Computed values

Crystal & Symmetry & Case & Functional & (011) surface energy γ for the lowest-energy termination at the antimony-rich limit [J/m2] \\
\hline
Gd3SbO7 & Cmcm, orthorhombic & face: (0 1 1), rich: Sb & r²SCAN & 1.00 \\